| crystal | symmetry | functional | result |
|---|---|---|---|
| Fe2W2MoO12 | P21/c | r²SCAN+U | formation energy -2.0 eV/atom |
| NaIr4Si4 | P4/mmm | r²SCAN | average volume per atom 15 Å^3/atom |
| NaTaSiO₅ | C2/c, No. 15 | r²SCAN | average volume per atom 12 Å^3/atom |
| CaNiAs | Pnma, No. 62 | r²SCAN | net magnetization 0.0 μB/atom |
| V₂Ag₂C | P3̄m1, No. 164 | r²SCAN | formation energy -0.2 eV/atom |
| Hf₅Zr₁₅O₃₇S | P1, No. 1 | r²SCANh | computed min. direct gap 2.13 eV; density 6.71 g/cc; E_hull (compound itself excluded from the hull) 94 meV/atom |
| Li5BiMgSn5O16 | C2221 | r²SCAN | modulus of rigidity 59 GPa; elastic modulus (E) 145 GPa |
| SrLa₂O₄ | Fd3̄m, No. 227 | HSE06 | computed min. direct gap 5.14 eV |